compound & symmetry & theory & result \\
\hline
Ca6P2NCl3 & C2/m & r2SCAN & electron density of states mass 1.3 m_e; effective density of conduction states at 300 K 3.7e+19 per cm³; distance to the next conduction band 0.38 eV; hole mass 3.8 m_e; hole density of states mass 7.8 m_e; effective density of valence states at 300 K 5.5e+20 per cm³ \\
CsAlThS$_4$ & P2$_1$/m & r²SCAN+rVV10 & electron density of states mass 2.6 m_e; effective density of conduction states at 300 K 1e+20 per cm³; distance to the next conduction band 0.29 eV; hole mass 0.79 m_e; hole density of states mass 2.3 m_e; effective density of valence states at 300 K 8.5e+19 per cm³ \\
CaUS$_3$ & Pnma & r2SCAN & electron density of states mass 4.7 m_e; effective density of conduction states at 300 K 2.6e+20 per cm³; distance to the next conduction band of its spin 0.00 eV; distance to the conduction bottom of the other spin 0.12 eV; hole mass 3.9 m_e; hole density of states mass 4.2 m_e \\
TlCaO$_2$Br & P2$_1$/m & r2SCAN & electron density of states mass 0.55 m_e; effective density of conduction states at 300 K 1e+19 per cm³; distance to the next conduction band 1.40 eV; hole mass 2.7 m_e; hole density of states mass 4.0 m_e; effective density of valence states at 300 K 2e+20 per cm³ \\
Ba$_2$(O$_2$)F$_6$ & P$\bar{1}$ & r2SCAN & electron density of states mass 15 m_e; effective density of conduction states at 300 K 1.5e+21 per cm³; distance to the next conduction band of its spin 0.15 eV; hole mass 7.1 m_e; hole density of states mass 13 m_e; effective density of valence states at 300 K 1.2e+21 per cm³ \\
NaCuTe & P4/nmm & r2SCAN & electron density of states mass 0.15 m_e; effective density of conduction states at 300 K 1.4e+18 per cm³; distance to the next conduction band 0.40 eV; hole mass 0.53 m_e; hole density of states mass 1.6 m_e; effective density of valence states at 300 K 5.2e+19 per cm³ \\
KSb(PO$_4$)$_2$ & R$\bar{3}$ & r2SCAN & electron density of states mass 1.0 m_e; effective density of conduction states at 300 K 2.5e+19 per cm³; distance to the next conduction band 3.34 eV; hole mass 3.6 m_e; hole density of states mass 6.1 m_e; effective density of valence states at 300 K 3.7e+20 per cm³ \\
UON & Pnma & r2SCAN & electron density of states mass 13 m_e; effective density of conduction states at 300 K 1.2e+21 per cm³; distance to the next conduction band of its spin 0.00 eV; hole mass 5.1 m_e; hole density of states mass 4.9 m_e; effective density of valence states at 300 K 2.7e+20 per cm³ \\
Tl$_2$NbCl$_6$ & I4/mmm & r²SCAN+rVV10 & electron density of states mass 3.7 m_e; effective density of conduction states at 300 K 1.8e+20 per cm³; distance to the next conduction band of its spin 0.00 eV; hole mass 2.5 m_e; hole density of states mass 3.7 m_e; effective density of valence states at 300 K 1.8e+20 per cm³ \\
In2Te2S & Imm2 & r²SCAN+rVV10 & electron density of states mass 0.16 m_e; effective density of conduction states at 300 K 1.5e+18 per cm³; distance to the next conduction band 1.50 eV; hole mass 0.66 m_e; hole density of states mass 1.4 m_e; effective density of valence states at 300 K 4.2e+19 per cm³ \\
MgZn$_2$S$_3$ & Imm2 & r2SCAN & electron density of states mass 0.23 m_e; effective density of conduction states at 300 K 2.7e+18 per cm³; distance to the next conduction band 1.61 eV; hole mass 1.0 m_e; hole density of states mass 2.3 m_e; effective density of valence states at 300 K 8.6e+19 per cm³ \\
Rb$_2$LiRhH$_6$ & P$\bar{3}$m1 & r2SCAN & electron density of states mass 2.5 m_e; effective density of conduction states at 300 K 1e+20 per cm³; distance to the next conduction band 0.37 eV; hole mass 48 m_e; hole density of states mass 41 m_e; effective density of valence states at 300 K 6.6e+21 per cm³ \\
Bi5CoFe4O15 & P1 & r²SCAN+U & electron density of states mass 13 m_e; effective density of conduction states at 300 K 1.2e+21 per cm³; distance to the next conduction band of its spin 0.01 eV; hole mass 1.7 m_e; hole density of states mass 2.8 m_e; effective density of valence states at 300 K 1.2e+20 per cm³ \\
perovskite GdMnO$_3$ & - & r²SCAN+U & electron density of states mass 2.1 m_e; effective density of conduction states at 300 K 7.6e+19 per cm³; distance to the next conduction band of its spin 0.69 eV; distance to the conduction bottom of the other spin 1.94 eV; hole mass 2.7 m_e; hole density of states mass 2.8 m_e \\
AgCrHfS$_4$ & P2/m & r2SCAN & electron density of states mass 1.9 m_e; effective density of conduction states at 300 K 6.5e+19 per cm³; distance to the next conduction band of its spin 0.07 eV; hole mass 0.54 m_e; hole density of states mass 0.81 m_e; effective density of valence states at 300 K 1.8e+19 per cm³ \\
SbO2F & Cc & r2SCAN & electron density of states mass 0.48 m_e; effective density of conduction states at 300 K 8.4e+18 per cm³; hole mass 6.3 m_e; hole density of states mass 8.6 m_e; effective density of valence states at 300 K 6.3e+20 per cm³; distance to the next valence band 0.00 eV \\
C$_8$H$_4$N$_{16}$O$_2$ & P2$_1$/c & r²SCAN+rVV10 & electron density of states mass 13 m_e; effective density of conduction states at 300 K 1.2e+21 per cm³; distance to the next conduction band 0.00 eV; hole mass 8.3 m_e; hole density of states mass 8.6 m_e; effective density of valence states at 300 K 6.4e+20 per cm³ \\
C10H12AgAsF6N4 & C2/c & r²SCAN+rVV10 & electron density of states mass 4.1 m_e; effective density of conduction states at 300 K 2.1e+20 per cm³; distance to the next conduction band 0.05 eV; hole mass 5.4 m_e; hole density of states mass 8.2 m_e; effective density of valence states at 300 K 5.9e+20 per cm³ \\
Cd$_2$AuPuO$_6$ & C2/m & r2SCAN & electron density of states mass 2.2 m_e; effective density of conduction states at 300 K 8.4e+19 per cm³; distance to the next conduction band of its spin 0.19 eV; distance to the conduction bottom of the other spin 0.52 eV; hole mass 3.0 m_e; hole density of states mass 2.0 m_e \\
Na$_3$Tl$_3$SnO$_8$ & R$\bar{3}$m & r2SCAN & electron density of states mass 0.30 m_e; effective density of conduction states at 300 K 4.1e+18 per cm³; distance to the next conduction band 2.51 eV; hole mass 2.9 m_e; hole density of states mass 7.5 m_e; effective density of valence states at 300 K 5.1e+20 per cm³ \\
TlTc(SO$_4$)$_2$ & R$\bar{3}$ & r2SCAN & electron density of states mass 5.3 m_e; effective density of conduction states at 300 K 3.1e+20 per cm³; distance to the next conduction band of its spin 0.25 eV; distance to the conduction bottom of the other spin 1.27 eV; hole mass 9.5 m_e; hole density of states mass 6.8 m_e \\
K$_9$Fe$_2$O$_7$ & P2$_1$3 & r²SCAN+U & electron density of states mass 0.29 m_e; effective density of conduction states at 300 K 3.9e+18 per cm³; distance to the next conduction band of its spin 1.14 eV; distance to the conduction bottom of the other spin 0.37 eV; hole density of states mass 20 m_e; effective density of valence states at 300 K 2.3e+21 per cm³ \\
Rb5CuAs2 & P63/mmc & r²SCAN+rVV10 & electron density of states mass 0.26 m_e; effective density of conduction states at 300 K 3.3e+18 per cm³; distance to the next conduction band 0.75 eV; hole mass 2.3 m_e; hole density of states mass 4.4 m_e; effective density of valence states at 300 K 2.3e+20 per cm³ \\
Rb2KNpO5 & Immm & r2SCAN & electron density of states mass 39 m_e; effective density of conduction states at 300 K 6.2e+21 per cm³; distance to the next conduction band 0.63 eV; hole mass 3.7 m_e; hole density of states mass 5.8 m_e; effective density of valence states at 300 K 3.5e+20 per cm³ \\
La$_4$MnSe$_7$ & Cm & r²SCAN+rVV10 & electron density of states mass 0.76 m_e; effective density of conduction states at 300 K 1.7e+19 per cm³; distance to the next conduction band of its spin 0.33 eV; hole mass 3.4 m_e; hole density of states mass 3.9 m_e; effective density of valence states at 300 K 1.9e+20 per cm³ \\
Li$_4$(BH$_4$)(NH$_2$)$_3$ & I2$_1$3 & r2SCAN & electron density of states mass 0.63 m_e; effective density of conduction states at 300 K 1.2e+19 per cm³; distance to the next conduction band 1.28 eV; hole mass 13 m_e; hole density of states mass 12 m_e; effective density of valence states at 300 K 1e+21 per cm³ \\
RbDy$_2$Cl$_7$ & Pnma & r²SCAN+rVV10 & electron density of states mass 1.6 m_e; effective density of conduction states at 300 K 4.8e+19 per cm³; distance to the next conduction band 0.00 eV; hole mass 3.6 m_e; hole density of states mass 6.7 m_e; effective density of valence states at 300 K 4.3e+20 per cm³ \\
C14H6CrO6S & P-1 & r²SCAN+rVV10 & electron density of states mass 8.9 m_e; effective density of conduction states at 300 K 6.7e+20 per cm³; distance to the next conduction band 0.06 eV; hole mass 14 m_e; hole density of states mass 7.2 m_e; effective density of valence states at 300 K 4.9e+20 per cm³ \\
MoOF$_4$ & P2$_1$/c & r²SCAN+rVV10 & electron density of states mass 27 m_e; effective density of conduction states at 300 K 3.6e+21 per cm³; distance to the next conduction band 0.00 eV; hole mass 30 m_e; hole density of states mass 19 m_e; effective density of valence states at 300 K 2.1e+21 per cm³ \\
LiSrSeBr & R$\bar{3}$m & r²SCAN+rVV10 & electron density of states mass 1.5 m_e; effective density of conduction states at 300 K 4.6e+19 per cm³; distance to the next conduction band 0.23 eV; hole mass 2.1 m_e; hole density of states mass 3.7 m_e; effective density of valence states at 300 K 1.8e+20 per cm³ \\
CaTc$_2$O$_8$ & P$\bar{3}$m1 & r²SCAN+rVV10 & electron density of states mass 3.1 m_e; effective density of conduction states at 300 K 1.4e+20 per cm³; distance to the next conduction band 0.00 eV; hole mass 4.9 m_e; hole density of states mass 14 m_e; effective density of valence states at 300 K 1.3e+21 per cm³ \\
Cs$_3$TaSe$_4$ & Pnma & r²SCAN+rVV10 & electron density of states mass 2.4 m_e; effective density of conduction states at 300 K 9.4e+19 per cm³; distance to the next conduction band 0.00 eV; hole mass 5.7 m_e; hole density of states mass 5.5 m_e; effective density of valence states at 300 K 3.2e+20 per cm³ \\